DFT results

formula	case	theory	aluminum-27 nuclear quadrupole coupling eQV_zz/h [MHz]	Voronoi atomic spin population ρ [electrons]
aluminum nitride (AlN)	C dopant on a N site next to a S dopant on a N site (C_N–S_N), charge +1, spin 1/2, about Cs symmetry, nucleus: Al with 3 N at 1.88 to 1.90 Å and 1 C at 1.94 Å, 1.94 Å from the atom with the most spin, mean of 2 alike	PBEsol on HSE06 geometries	-4.64	0.005
sapphire (alumina)	Ca dopant on an Al site next to a Hf dopant on an Al site (Ca_Al–Hf_Al), charge -1, spin 1/2, about C3 symmetry, nucleus: Al with 6 O at 1.81 to 2.01 Å, 2.9 Å from the atom with the most spin, mean of 3 alike	DD-PBE0 on HSE06 geometries	4.69	0.003